Relaxed structures from a DFT study of these cases:
- a regular Si-Si bond with added OH near the interface of Si4O5N2 on Si(001)
- a regular Si-Si bond near the interface of Si4O5N2 on Si(001)

They can include metastable forms and reference structures, such as a clean host or a free molecule. Learned potentials proposed many of the starting structures, and made any amorphous part.

A periodic cell (H7N22O55Si154, charge +1), relaxed in HSE06:
238
Lattice="11.5491 0 0 0 11.5491 0 -0.5436 -0.5228 28.8671" pbc="T T T"
O 10.921 7.281 0.161
O 0.398 11.348 0.322
O 3.307 11.315 0.338
Si 10.307 11.413 0.516
Si 9.306 3.829 0.581
O 5.163 6.025 0.611
Si 4.946 11.241 0.633
Si 2.207 3.559 0.662
Si 4.58 7.531 0.677
Si 5.196 3.288 0.832
Si 9.48 7.438 0.998
Si 2.279 7.58 1.032
Si 1.851 11.347 1.131
Si 9.569 1.782 1.827
O 5.551 8.068 1.867
Si 1.799 5.519 2.034
Si 9.558 9.57 1.965
Si 5.486 1.454 2.135
Si 5.474 5.235 2.051
Si 1.847 1.825 2.238
Si 9.381 5.511 2.232
Si 5.533 9.66 2.301
Si 1.82 9.419 2.388
Si 7.585 1.716 3.264
Si 11.361 1.857 3.417
Si 7.395 5.602 3.424
Si 11.405 5.554 3.43
Si 7.621 9.649 3.392
Si 3.649 5.559 3.513
Si 11.339 9.451 3.52
Si 3.703 1.722 3.636
Si 3.687 9.566 3.749
Si 7.498 3.645 4.734
Si 7.499 7.608 4.705
Si 7.584 -0.068 4.819
Si 11.355 7.493 4.813
Si 11.364 11.446 4.784
Si 3.7 3.685 4.916
Si 11.379 3.701 4.862
Si 3.697 7.511 4.876
Si 3.641 11.448 5.058
Si 9.407 7.529 6.134
Si 9.477 -0.106 6.192
Si 1.746 3.684 6.235
Si 5.644 3.674 6.211
Si 9.414 3.7 6.16
Si 1.734 7.532 6.185
Si 5.64 7.554 6.18
Si 5.66 11.425 6.221
Si 1.665 -0.114 6.254
Si 5.647 5.626 7.547
Si 9.416 5.628 7.537
Si 1.707 9.473 7.53
Si 5.616 9.477 7.545
Si 9.443 9.475 7.502
Si 1.72 1.783 7.608
Si 5.623 1.772 7.585
Si 9.451 1.796 7.566
Si 1.743 5.628 7.575
Si 3.677 1.758 8.91
Si 7.531 1.771 8.933
Si 3.697 5.636 8.909
Si 7.53 5.631 8.943
Si 11.351 5.634 8.919
Si 3.647 9.496 8.861
Si 7.537 9.483 8.899
Si 11.355 9.486 8.895
Si 11.361 1.785 8.952
Si 3.658 7.599 10.245
Si -0.181 -0.158 10.296
Si 3.659 -0.164 10.265
Si 7.512 -0.156 10.286
Si -0.178 3.701 10.287
Si 3.683 3.682 10.252
Si 7.519 3.69 10.274
Si -0.179 7.59 10.264
Si 7.528 7.579 10.277
Si 5.566 -0.157 11.638
Si 9.433 -0.145 11.641
Si 1.769 3.664 11.624
Si 5.592 3.69 11.623
Si 9.437 3.654 11.613
Si 1.743 7.568 11.643
Si 9.461 7.607 11.623
Si 5.576 7.663 11.603
Si 1.763 -0.164 11.662
Si 9.489 5.619 12.85
Si 5.529 5.7 12.844
Si 1.745 1.758 13.038
Si 5.571 1.756 12.996
Si 9.422 1.754 13.024
Si 1.751 5.595 12.95
Si 9.412 9.518 13.035
Si 1.797 9.476 13.057
Si 5.616 9.536 13.092
Si 7.511 5.783 14.029
Si -0.195 5.443 14.264
Si 3.676 5.684 14.309
Si -0.188 9.476 14.33
Si -0.202 1.673 14.389
Si 7.477 1.727 14.374
Si 3.68 1.793 14.405
Si 3.713 9.49 14.499
Si 7.545 9.644 14.509
Si 7.33 3.869 15.271
Si -0.209 7.441 15.454
Si 7.506 7.555 15.569
Si 3.676 3.784 15.708
Si -0.196 -0.235 15.804
Si 3.733 -0.09 15.823
Si 11.235 3.548 15.784
Si 3.774 7.51 15.847
Si 7.617 0.001 16.058
Si 9.053 3.862 16.745
Si 5.647 4.45 16.808
Si 9.451 7.098 16.763
Si 1.643 7.291 16.826
Si 1.737 0.164 17.031
H 1.694 1.672 16.953
Si 1.716 3.937 17.01
Si 5.794 6.8 16.964
Si 5.577 -0.022 17.319
N 9.32 5.432 17.399
Si 9.679 -0.028 17.482
O 1.478 5.659 17.479
O 8.302 2.763 17.773
H 0.779 5.654 18.195
O 1.341 8.144 18.17
O 5.366 10.127 18.207
O 6.052 3.954 18.349
N 5.648 1.357 18.439
N 9.756 7.646 18.397
O 10.261 1.114 18.545
O 2.018 3.474 18.533
O 6.319 6.978 18.507
O 9.469 10.239 18.452
Si 6.907 2.597 18.614
Si 9.696 6.028 18.934
Si 1.853 -0.032 19.397
O -0.362 5.507 19.401
Si 9.392 8.95 19.422
N 3.571 -0.089 19.612
O 3.425 8.689 19.561
Si 4.443 9.959 19.555
Si 1.816 8.46 19.69
Si 4.554 1.326 19.816
Si 7.159 7.066 19.898
N 1.038 1.458 20.016
N 7.814 8.668 20.028
Si 10.858 1.306 20.062
O 7.424 2.306 20.106
Si 1.934 2.979 20.078
N 8.514 5.925 20.126
N 1.208 10.039 20.115
N 3.49 2.502 20.624
O 1.374 7.119 20.583
O 10.405 9.025 20.737
O 7.575 -0.306 20.827
Si 0.469 5.729 20.811
O 5.426 9.713 20.808
O 10.571 -0.017 20.927
O 10.159 2.498 20.911
O 1.339 4.314 20.904
H 6.155 6.82 20.933
Si 7.025 9.745 21.086
Si 7.07 1.183 21.243
Si -0.107 10.209 21.214
N 5.393 1.159 21.35
Si 9.032 5.655 21.742
N 10.777 5.889 22.011
H 2.962 0.462 22.11
Si 3.91 1.578 22.109
O 8.659 4.163 22.223
Si 9.269 2.674 22.283
O 8.006 1.666 22.462
O 8.103 6.711 22.536
O 7.314 9.267 22.613
O 0.517 10.383 22.701
Si 7.229 7.813 23.327
O 5.645 7.424 23.37
O 10.185 2.438 23.578
O 3.972 2.028 23.667
Si 10.976 6.171 23.721
H 1.186 4.65 23.778
O 10.827 7.75 24.076
Si 1.01 10.895 24.192
H 7.085 4.368 24.341
N 0.864 5.45 24.306
O 3.241 8.082 24.344
O 2.515 -0.058 24.377
O 9.64 5.55 24.418
O 0.061 0.557 24.655
Si 4.719 7.503 24.698
Si 3.593 1.029 24.939
N 7.838 7.744 24.921
Si 10.486 1.663 24.965
N 0.894 9.481 25.138
N 7.122 4.947 25.166
Si 8.391 6.084 25.313
O 4.916 0.245 25.436
O 4.621 6.017 25.373
Si 10.921 8.752 25.358
Si 2.211 8.491 25.55
O 9.799 9.904 25.455
O 9.209 0.908 25.607
N 5.386 8.606 25.836
O 10.989 2.782 25.999
Si 1.354 5.536 25.966
Si 7.065 8.823 26.045
N 7.278 10.543 26.04
O 3.051 1.949 26.147
Si 5.75 5.136 26.17
O 1.812 7.064 26.203
Si 8.906 11.006 26.262
O 2.484 4.458 26.384
Si 5.933 -0.096 26.671
O 10.901 7.901 26.723
O 2.97 9.355 26.668
N 5.11 3.67 26.802
N 8.889 6.151 26.931
Si 3.415 3.289 27.021
N 0.014 5.245 27.011
Si 4.463 9.085 27.191
O 6.475 1.288 27.312
Si -0.392 3.611 27.368
O 6.316 6.021 27.418
Si 10.473 6.502 27.427
O 7.471 8.367 27.553
Si 6.082 2.745 27.938
Si 7.647 6.784 27.941
N 5.104 10.524 27.896
O 9.232 11.012 27.851
O 0.728 2.831 28.215
O 4.386 7.884 28.247
O 9.899 3.6 28.345
O 7.442 3.416 28.49
H 1.22 7.291 28.541
N 3.197 2.998 28.735

A periodic cell (H7N22O55Si154, net moment 1 μB), relaxed in HSE06:
238
Lattice="11.5491 0 0 0 11.5491 0 -0.5436 -0.5228 28.8671" pbc="T T T"
O 10.911 7.287 0.163
O 3.299 11.323 0.339
O 0.388 11.355 0.322
Si 10.297 11.421 0.517
Si 9.296 3.837 0.586
O 5.153 6.033 0.613
Si 4.938 11.248 0.635
Si 2.198 3.566 0.658
Si 4.571 7.539 0.679
Si 5.189 3.296 0.832
Si 9.469 7.446 1
Si 2.27 7.589 1.035
Si 1.842 11.355 1.132
Si 9.561 1.789 1.829
O 5.545 8.076 1.867
Si 1.79 5.526 2.032
Si 9.55 9.578 1.967
Si 5.478 1.463 2.135
Si 5.465 5.242 2.053
Si 1.838 1.834 2.236
Si 9.369 5.52 2.234
Si 5.525 9.668 2.304
Si 1.812 9.428 2.39
Si 7.577 1.724 3.267
Si 11.354 1.864 3.418
Si 7.384 5.61 3.427
Si 11.397 5.561 3.428
Si 7.613 9.657 3.395
Si 3.639 5.566 3.513
Si 11.332 9.459 3.522
Si 3.695 1.73 3.635
Si 3.68 9.574 3.752
Si 7.491 3.653 4.737
Si 7.493 7.616 4.708
Si 7.577 -0.06 4.822
Si 11.35 7.499 4.812
Si 11.358 11.454 4.787
Si 3.692 3.693 4.916
Si 11.374 3.71 4.861
Si 3.689 7.517 4.877
Si 3.635 -0.091 5.059
Si 9.403 7.534 6.133
Si 5.653 -0.114 6.224
Si 9.471 -0.097 6.195
Si 1.74 3.691 6.236
Si 5.635 3.683 6.212
Si 9.41 3.708 6.159
Si 1.728 7.538 6.187
Si 5.633 7.56 6.181
Si 1.659 -0.105 6.257
Si 5.64 5.634 7.549
Si 9.414 5.635 7.537
Si 1.702 9.48 7.531
Si 5.609 9.485 7.544
Si 9.441 9.48 7.5
Si 1.715 1.792 7.612
Si 5.616 1.783 7.588
Si 9.448 1.807 7.567
Si 1.738 5.635 7.578
Si 3.672 1.769 8.916
Si 7.527 1.785 8.931
Si 3.691 5.644 8.914
Si 7.527 5.636 8.941
Si 11.348 5.642 8.924
Si 3.642 9.503 8.863
Si 7.533 9.484 8.891
Si 11.351 9.493 8.896
Si 11.357 1.795 8.956
Si -0.182 -0.151 10.297
Si 3.655 -0.157 10.266
Si 7.515 -0.151 10.267
Si -0.179 3.711 10.295
Si 3.678 3.692 10.26
Si 7.518 3.7 10.281
Si -0.181 7.598 10.269
Si 3.65 7.607 10.25
Si 7.522 7.582 10.271
Si 5.578 -0.16 11.618
Si 9.426 -0.141 11.632
Si 1.766 3.681 11.637
Si 5.59 3.699 11.631
Si 9.437 3.663 11.623
Si 9.451 7.611 11.618
Si 5.574 7.659 11.602
Si 1.76 -0.155 11.666
Si 1.739 7.581 11.654
Si 9.491 5.632 12.857
Si 5.508 5.706 12.864
Si 5.586 1.743 12.977
Si 1.751 1.768 13.041
Si 9.429 1.751 13.023
Si 1.745 5.613 12.968
Si 9.404 9.523 13.023
Si 1.792 9.491 13.07
Si 5.619 9.539 13.074
Si 7.505 5.791 14.027
Si -0.203 5.489 14.284
Si 3.66 5.709 14.344
Si -0.208 9.5 14.329
Si -0.199 1.703 14.392
Si 7.481 1.734 14.37
Si 3.708 1.806 14.382
Si 3.73 9.512 14.489
Si 7.541 9.64 14.502
Si 7.326 3.877 15.27
Si -0.197 7.484 15.477
Si 7.503 7.555 15.576
Si 3.668 3.771 15.691
Si -0.171 -0.213 15.807
Si 3.73 -0.071 15.815
Si 11.242 3.589 15.771
Si 3.749 7.562 15.858
Si 7.617 0 16.052
Si 9.058 3.865 16.733
Si 5.63 4.451 16.796
Si 9.457 7.102 16.764
H 1.758 1.809 16.892
Si 1.638 7.306 16.879
Si 1.772 -0.287 17.043
Si 1.748 3.35 16.96
Si 5.768 6.808 16.95
Si 5.571 -0.023 17.314
N 9.31 5.434 17.396
O 1.618 5.734 17.411
Si 9.688 -0.03 17.473
O 8.298 2.764 17.761
H 0.955 5.59 18.104
O 1.287 8.181 18.21
O 5.36 10.127 18.206
O 6.047 3.955 18.338
N 5.646 1.357 18.438
N 9.751 7.639 18.405
O 9.477 10.236 18.445
O 10.243 1.115 18.546
O 6.305 6.981 18.497
Si 6.904 2.601 18.601
O 1.998 3.547 18.571
Si 9.695 6.017 18.935
Si 1.848 -0.048 19.386
O 11.148 5.468 19.437
Si 9.392 8.949 19.417
Si 4.428 9.956 19.549
N 3.568 -0.087 19.612
O 3.413 8.686 19.582
Si 1.798 8.459 19.71
Si 4.548 1.327 19.811
Si 7.15 7.071 19.88
N 1.036 1.453 19.992
N 7.81 8.672 20.018
Si 10.859 1.309 20.052
O 7.422 2.311 20.097
Si 1.925 2.988 20.079
N 8.497 5.927 20.123
N 1.214 10.044 20.168
N 3.482 2.499 20.631
O 1.358 7.113 20.608
O 10.389 9.037 20.747
O 7.572 -0.304 20.824
Si 0.456 5.716 20.808
O 5.42 9.717 20.802
O 10.564 -0.004 20.933
O 10.163 2.502 20.907
O 1.327 4.303 20.947
H 6.151 6.838 20.925
Si 7.018 9.746 21.072
Si 7.067 1.187 21.231
Si -0.121 10.218 21.226
N 5.392 1.162 21.348
Si 9.023 5.656 21.732
N 10.764 5.892 22.021
H 2.97 0.449 22.118
Si 3.906 1.575 22.102
O 8.656 4.163 22.225
Si 9.268 2.674 22.272
O 8.005 1.667 22.453
O 8.094 6.696 22.552
O 7.307 9.264 22.604
O 0.47 10.396 22.732
Si 7.221 7.813 23.318
O 5.635 7.429 23.374
O 10.178 2.432 23.576
O 3.964 2.028 23.665
H 1.25 4.73 23.741
Si 10.963 6.175 23.719
O 10.809 7.754 24.084
Si 0.991 10.903 24.205
H 7.078 4.379 24.34
N 0.854 5.462 24.314
O 2.499 -0.054 24.387
O 9.642 5.551 24.442
O 3.228 8.086 24.352
O 0.055 0.568 24.695
Si 4.709 7.51 24.699
Si 3.582 1.034 24.934
N 7.826 7.75 24.92
Si 10.47 1.672 24.968
N 7.115 4.954 25.169
N 0.882 9.486 25.152
Si 8.384 6.093 25.313
O 4.902 0.248 25.439
O 4.612 6.025 25.378
Si 10.909 8.757 25.361
O 9.787 9.91 25.461
O 9.192 0.915 25.609
Si 2.199 8.497 25.558
N 5.376 8.613 25.837
O 10.958 2.796 26.005
Si 1.346 5.545 25.968
Si 7.056 8.829 26.041
N 7.267 10.55 26.041
O 3.044 1.957 26.145
Si 5.743 5.144 26.171
O 1.808 7.071 26.22
Si 8.894 11.014 26.262
O 2.476 4.468 26.389
Si 5.921 -0.09 26.67
O 10.89 7.911 26.73
O 2.962 9.364 26.673
N 5.102 3.677 26.802
N 8.877 6.16 26.936
Si 3.407 3.296 27.019
N 0.005 5.255 27.014
Si 4.455 9.092 27.192
O 6.463 1.293 27.312
Si -0.403 3.622 27.369
O 6.306 6.027 27.422
Si 10.462 6.51 27.429
O 7.458 8.375 27.552
Si 6.074 2.751 27.937
Si 7.636 6.793 27.943
N 5.096 10.53 27.899
O 9.22 11.02 27.853
O 0.722 2.839 28.208
O 4.379 7.891 28.249
O 9.898 3.616 28.361
O 7.439 3.418 28.485
H 1.212 7.303 28.544
N 3.19 3.003 28.733

A periodic cell (H7N22O55Si154, charge -1), relaxed in HSE06:
238
Lattice="11.5491 0 0 0 11.5491 0 -0.5436 -0.5228 28.8671" pbc="T T T"
O 10.909 7.274 0.157
O 0.389 11.347 0.334
O 3.301 11.315 0.356
Si 10.297 11.413 0.532
Si 9.297 3.83 0.573
O 5.151 6.028 0.614
Si 4.942 11.245 0.642
Si 2.197 3.563 0.652
Si 4.573 7.535 0.682
Si 5.176 3.289 0.819
Si 9.471 7.438 0.995
Si 2.274 7.58 1.043
Si 1.843 11.348 1.144
Si 9.569 1.786 1.834
O 5.555 8.069 1.866
Si 5.466 5.229 2.049
Si 1.8 5.515 2.04
Si 9.559 9.565 1.976
Si 5.484 1.463 2.134
Si 1.846 1.83 2.241
Si 9.379 5.508 2.228
Si 5.535 9.66 2.306
Si 1.819 9.418 2.399
Si 7.585 1.715 3.271
Si 11.362 1.855 3.426
Si 11.405 5.547 3.431
Si 7.393 5.592 3.423
Si 7.623 9.641 3.401
Si 3.651 5.552 3.519
Si 11.34 9.444 3.53
Si 3.705 1.719 3.64
Si 3.692 9.56 3.756
Si 7.504 3.641 4.744
Si 7.506 7.596 4.71
Si 7.591 -0.074 4.826
Si 11.364 7.483 4.817
Si 11.369 11.44 4.795
Si 3.711 3.679 4.926
Si 11.386 3.699 4.87
Si 3.704 7.504 4.881
Si 3.652 11.443 5.065
Si 9.417 7.516 6.138
Si 1.756 3.675 6.242
Si 5.655 3.665 6.226
Si 9.423 3.695 6.17
Si 1.743 7.52 6.19
Si 5.648 7.542 6.186
Si 5.671 11.415 6.233
Si 9.484 11.432 6.205
Si 1.676 11.424 6.261
Si 1.722 9.459 7.536
Si 9.458 9.456 7.513
Si 1.735 1.772 7.615
Si 5.642 1.76 7.601
Si 9.468 1.789 7.574
Si 1.76 5.619 7.583
Si 5.661 5.621 7.561
Si 9.432 5.623 7.55
Si 5.631 9.461 7.554
Si 3.692 1.745 8.92
Si 7.555 1.76 8.949
Si 3.711 5.626 8.922
Si 11.372 5.622 8.93
Si 3.663 9.478 8.87
Si 7.552 9.45 8.911
Si 11.374 9.466 8.905
Si 11.378 1.771 8.96
Si 7.547 5.631 8.958
Si -0.153 -0.176 10.302
Si 3.679 -0.182 10.272
Si 7.551 -0.186 10.281
Si -0.154 3.688 10.296
Si 3.7 3.669 10.261
Si 7.539 3.69 10.282
Si -0.147 7.572 10.283
Si 3.676 7.586 10.265
Si 7.547 7.562 10.323
Si 5.607 -0.175 11.617
Si 9.459 3.644 11.616
Si 1.79 3.651 11.639
Si 5.611 3.687 11.629
Si 5.579 7.637 11.647
Si 1.785 -0.181 11.675
Si 9.466 -0.193 11.65
Si 1.771 7.555 11.675
Si 9.504 7.579 11.655
Si 9.532 5.589 12.886
Si 5.5 5.666 12.9
Si 1.779 1.741 13.046
Si 5.616 1.734 12.965
Si 9.429 1.725 12.993
Si 1.782 5.577 12.978
Si 1.835 9.47 13.089
Si 5.65 9.546 13.094
Si 9.5 9.482 13.08
Si 7.523 5.748 14.017
Si -0.211 1.661 14.345
Si -0.145 5.419 14.311
Si 7.503 1.696 14.364
Si 3.752 1.794 14.377
Si 3.653 5.641 14.41
Si -0.107 9.443 14.434
Si 3.76 9.547 14.515
Si 7.595 9.598 14.488
Si 7.352 3.84 15.264
Si -0.095 7.374 15.559
Si 7.533 7.513 15.558
Si -0.116 -0.176 15.836
Si -0.244 3.499 15.783
Si 3.637 3.684 15.793
Si 3.807 7.574 15.826
Si 3.762 -0.025 15.861
Si 7.657 -0.063 16.022
Si 9.115 3.85 16.7
Si 9.484 7.08 16.75
Si 5.653 4.388 16.807
Si 5.79 6.768 16.936
Si 1.737 2.91 17.04
Si 1.779 7.281 16.961
Si 1.774 0.476 17.054
Si 5.657 -0.072 17.328
N 9.305 5.42 17.381
Si 9.706 -0.021 17.473
O 2.223 5.867 17.623
O 8.398 2.729 17.703
H 1.71 5.232 18.142
O 1.335 8.326 18.134
O 5.322 10.098 18.213
O 6.122 3.873 18.316
N 5.894 1.227 18.418
H 3.76 2.24 18.397
N 9.698 7.643 18.388
O 9.472 10.235 18.424
O 6.303 6.983 18.482
O 10.246 1.101 18.575
Si 7.015 2.521 18.557
O 1.705 3.545 18.582
Si 9.646 6.021 18.925
Si 1.839 0.067 19.407
O 11.083 5.501 19.445
Si 9.365 8.958 19.403
N 3.55 -0.012 19.601
Si 4.415 1.558 19.582
O 3.389 8.767 19.64
Si 4.404 10.048 19.58
Si 1.776 8.553 19.674
Si 7.118 7.111 19.877
N 7.782 8.711 20.021
Si 10.81 1.322 20.101
N 0.972 1.491 20.091
O 7.56 2.343 20.06
N 8.45 5.958 20.122
N 1.16 10.134 20.097
Si 1.821 3.049 20.155
O 1.285 7.213 20.554
N 3.341 2.609 20.738
O 10.38 9.049 20.719
Si 0.399 5.809 20.78
O 5.4 9.784 20.832
O 7.552 -0.258 20.858
O 10.126 2.525 20.946
H 6.109 6.895 20.917
O 10.494 0.009 20.983
O 1.269 4.418 20.964
Si 6.998 9.799 21.079
Si 7.021 1.259 21.158
N 5.359 1.368 21.157
Si -0.148 10.247 21.195
Si 8.992 5.692 21.722
Si 3.909 1.614 22.026
N 10.722 5.965 22.016
H 3.091 0.396 22.1
O 8.631 4.21 22.241
Si 9.19 2.7 22.278
O 7.905 1.727 22.447
O 8.064 6.722 22.561
O 7.292 9.294 22.611
O 0.479 10.37 22.7
Si 7.2 7.845 23.316
O 5.615 7.454 23.379
O 4.002 2.002 23.631
O 10.086 2.447 23.597
H 1.309 4.857 23.669
Si 10.939 6.205 23.707
O 10.776 7.78 24.094
Si 0.979 10.905 24.168
H 7.061 4.404 24.329
N 0.832 5.487 24.299
O 2.477 -0.043 24.373
O 3.213 8.1 24.36
O 9.635 5.57 24.452
O 0.013 0.559 24.635
Si 4.694 7.526 24.702
Si 3.586 1.038 24.885
N 7.805 7.767 24.923
Si 10.447 1.671 24.953
N 0.869 9.502 25.148
N 7.104 4.968 25.166
Si 8.369 6.112 25.304
O 4.88 0.229 25.44
O 4.6 6.04 25.383
Si 10.899 8.773 25.369
O 9.773 9.919 25.487
Si 2.18 8.508 25.562
O 9.189 0.925 25.652
N 5.36 8.624 25.846
Si 1.332 5.552 25.949
O 10.984 2.779 25.991
Si 7.04 8.839 26.049
O 3.051 1.965 26.109
N 7.256 10.557 26.055
Si 5.734 5.156 26.167
O 1.798 7.075 26.223
Si 8.881 11.02 26.284
O 2.462 4.473 26.378
Si 5.902 -0.087 26.665
O 10.889 7.92 26.738
O 2.941 9.366 26.688
N 5.094 3.689 26.798
N 8.864 6.175 26.93
Si 3.398 3.294 26.992
N -0.009 5.254 26.995
Si 4.438 9.1 27.198
O 6.446 1.299 27.305
Si -0.41 3.619 27.348
O 6.297 6.03 27.427
Si 10.453 6.512 27.418
O 7.441 8.382 27.562
Si 6.061 2.757 27.928
Si 7.627 6.799 27.941
N 5.085 10.534 27.905
O 9.205 11.011 27.878
O 0.7 2.846 28.22
O 9.873 3.604 28.322
O 4.368 7.897 28.257
O 7.421 3.414 28.5
H 1.214 7.286 28.553
N 3.179 2.995 28.714

A periodic cell (H6N22O54Si154), relaxed in r2SCAN:
236
Lattice="11.5491 0 0 0 11.5491 0 -0.5436 -0.5228 28.8671" pbc="T T T"
O 10.912 7.285 0.165
O 0.396 11.346 0.311
O 3.306 11.32 0.339
Si 10.301 11.414 0.511
Si 2.198 3.555 0.649
Si 9.299 3.841 0.565
O 5.15 6.02 0.594
Si 4.949 11.248 0.634
Si 4.572 7.531 0.658
Si 5.192 3.279 0.817
Si 9.467 7.441 1.002
Si 2.271 7.583 1.016
Si 1.846 11.347 1.128
Si 9.563 1.788 1.815
O 5.549 8.063 1.851
Si 5.47 5.226 2.034
Si 1.794 5.519 2.019
Si 9.553 9.572 1.963
Si 5.488 1.457 2.135
Si 1.84 1.826 2.235
Si 9.378 5.51 2.227
Si 5.534 9.656 2.292
Si 1.818 9.417 2.383
Si 7.585 1.716 3.265
Si 11.354 1.854 3.415
Si 11.404 5.55 3.423
Si 7.389 5.596 3.414
Si 7.618 9.644 3.392
Si 3.648 5.553 3.502
Si 11.338 9.448 3.516
Si 3.701 1.718 3.632
Si 3.689 9.56 3.743
Si 7.498 3.645 4.735
Si 7.5 7.6 4.701
Si 7.584 -0.073 4.819
Si 11.358 7.488 4.807
Si 11.361 11.441 4.787
Si 3.701 3.681 4.914
Si 11.379 3.698 4.861
Si 3.698 7.503 4.869
Si 3.645 11.442 5.055
Si 9.411 7.521 6.13
Si 1.748 3.676 6.234
Si 5.646 3.669 6.215
Si 9.415 3.697 6.165
Si 1.737 7.524 6.181
Si 5.64 7.545 6.176
Si 5.662 11.418 6.226
Si 9.475 11.433 6.199
Si 1.669 11.427 6.254
Si 9.422 5.627 7.543
Si 1.713 9.462 7.53
Si 5.621 9.464 7.548
Si 9.447 9.459 7.509
Si 1.725 1.775 7.609
Si 5.629 1.764 7.592
Si 9.453 1.789 7.573
Si 1.749 5.621 7.574
Si 5.651 5.624 7.552
Si 3.682 1.75 8.916
Si 7.536 1.763 8.949
Si 3.7 5.628 8.914
Si 11.362 5.625 8.922
Si 3.653 9.482 8.865
Si 7.54 9.456 8.908
Si 11.363 9.47 8.899
Si 11.367 1.775 8.955
Si 7.535 5.634 8.951
Si -0.168 -0.173 10.298
Si 3.667 -0.177 10.268
Si 7.526 -0.185 10.287
Si -0.168 3.692 10.291
Si 3.689 3.674 10.257
Si 7.524 3.696 10.28
Si -0.163 7.575 10.275
Si 3.666 7.589 10.258
Si 7.532 7.566 10.317
Si 5.579 -0.178 11.634
Si 9.449 -0.172 11.645
Si 9.446 3.65 11.614
Si 1.777 3.65 11.633
Si 5.597 3.688 11.63
Si 5.565 7.637 11.646
Si 9.489 7.584 11.648
Si 1.774 -0.168 11.669
Si 1.758 7.558 11.664
Si 9.508 5.597 12.884
Si 5.498 5.67 12.901
Si 5.605 1.738 12.973
Si 9.42 1.739 13.001
Si 1.763 5.581 12.966
Si 1.764 1.748 13.052
Si 1.816 9.473 13.075
Si 5.62 9.53 13.114
Si 9.455 9.495 13.062
Si 7.51 5.749 14.039
Si -0.158 5.403 14.298
Si -0.22 1.688 14.359
Si 7.494 1.699 14.372
Si 3.738 1.78 14.38
Si 3.633 5.605 14.395
Si -0.136 9.517 14.393
Si 3.708 9.548 14.544
Si 7.572 9.612 14.499
Si 7.357 3.837 15.281
Si -0.226 7.412 15.468
Si 7.502 7.531 15.569
Si -0.246 3.52 15.817
Si 3.645 3.675 15.801
Si -0.125 -0.149 15.854
Si 3.757 -0.022 15.889
Si 3.826 7.503 15.857
Si 7.657 -0.057 16.03
Si 9.115 3.86 16.723
Si 1.679 7.571 16.73
Si 5.659 4.362 16.83
Si 9.433 7.099 16.79
Si 5.813 6.737 16.986
Si 1.773 0.51 17.061
Si 1.745 2.981 17.085
Si 5.673 -0.081 17.339
N 9.297 5.436 17.395
Si 9.7 -0.015 17.494
O 8.41 2.742 17.734
O 1.329 8.084 18.196
O 5.343 10.077 18.212
O 6.122 3.864 18.345
N 5.915 1.215 18.432
H 3.776 2.205 18.402
N 9.724 7.653 18.409
O 9.468 10.243 18.449
O 6.306 6.96 18.522
O 10.255 1.116 18.576
Si 7.028 2.514 18.587
O 1.795 3.628 18.602
Si 9.674 6.021 18.946
Si 1.851 0.06 19.4
O 11.114 5.501 19.447
Si 9.364 8.961 19.43
N 3.559 -0.033 19.603
Si 4.429 1.544 19.602
O 3.396 8.743 19.59
Si 4.419 10.031 19.579
Si 1.794 8.507 19.72
Si 7.131 7.088 19.921
N 7.782 8.694 20.037
Si 10.831 1.339 20.103
N 0.997 1.504 20.069
O 7.568 2.337 20.09
N 8.469 5.943 20.131
N 1.157 10.097 20.057
Si 1.859 3.068 20.155
O 1.312 7.192 20.612
N 3.374 2.606 20.742
O 10.379 9.042 20.744
O 7.565 -0.275 20.846
Si 0.411 5.779 20.805
O 5.399 9.757 20.839
O 10.139 2.541 20.942
H 6.116 6.865 20.949
O 10.522 0.013 20.971
O 1.283 4.396 21.002
Si 7.001 9.788 21.096
Si 7.038 1.238 21.185
N 5.373 1.331 21.182
Si -0.135 10.24 21.195
Si 9.001 5.677 21.741
Si 3.923 1.612 22.046
N 10.729 5.937 22.026
H 3.081 0.409 22.104
Si 9.205 2.699 22.286
O 8.611 4.199 22.251
O 7.94 1.695 22.464
O 8.081 6.731 22.557
O 7.301 9.297 22.627
O 0.524 10.37 22.68
Si 7.215 7.843 23.332
O 5.629 7.446 23.378
O 4.007 2.009 23.645
O 10.124 2.47 23.589
H 1.28 4.793 23.702
Si 10.95 6.191 23.72
O 10.786 7.772 24.083
Si 0.997 10.904 24.167
H 7.063 4.398 24.328
N 0.849 5.482 24.305
O 3.218 8.107 24.348
O 2.498 -0.057 24.378
O 9.641 5.556 24.459
O 0.028 0.564 24.616
Si 4.697 7.525 24.698
Si 3.593 1.036 24.9
Si 10.467 1.681 24.947
N 7.825 7.761 24.933
N 0.871 9.502 25.141
N 7.103 4.964 25.165
Si 8.376 6.098 25.318
O 4.899 0.242 25.443
O 4.591 6.038 25.379
Si 10.899 8.773 25.358
O 9.781 9.93 25.45
O 9.198 0.938 25.631
Si 2.188 8.516 25.555
N 5.371 8.625 25.837
O 11.004 2.791 25.982
Si 1.345 5.558 25.959
N 7.267 10.558 26.041
O 3.039 1.956 26.12
Si 7.052 8.839 26.05
Si 5.727 5.153 26.164
O 1.805 7.086 26.223
Si 8.891 11.028 26.258
O 2.47 4.476 26.391
Si 5.924 -0.081 26.665
O 10.876 7.926 26.733
O 2.95 9.386 26.675
N 5.095 3.681 26.793
N 8.864 6.161 26.945
Si 3.4 3.288 26.999
N 0.001 5.263 27.005
Si 4.446 9.107 27.185
O 6.483 1.302 27.306
Si -0.397 3.624 27.347
O 6.288 6.037 27.42
Si 10.454 6.516 27.424
O 7.448 8.385 27.568
Si 6.076 2.759 27.922
N 5.1 10.538 27.9
O 9.217 11.015 27.853
Si 7.621 6.797 27.95
O 0.715 2.835 28.205
O 4.372 7.893 28.234
O 9.888 3.606 28.323
O 7.429 3.448 28.481
H 1.207 7.308 28.53
N 3.188 2.984 28.721
